DFT results

At the HSE06 level, the B–vacancy complex (B(Si)–V(N)) in beta-Si3N4 (P63/m, No. 176) (charge-state-specific ground-state geometry) (remark: not checked against measurements) shows a change in defect formation energy at -1.5% volumetric strain under hydrostatic deformation, charge state 0 of -212 meV, a change in defect formation energy at +1.5% volumetric strain under hydrostatic deformation, charge state 0 of 190 meV, a ΔE_form (-2% biaxial strain, (001) plane, q = 0) of -386 meV, a ΔE_form (+2% biaxial strain, (001) plane, q = 0) of 189 meV, a formation energy at -1% strain under [100] uniaxial stress relative to the unstrained crystal, charge state 0, energetically most favourable orientation of -152 meV and a formation energy at +1% strain under [100] uniaxial stress relative to the unstrained crystal, charge state 0, energetically most favourable orientation of -44 meV.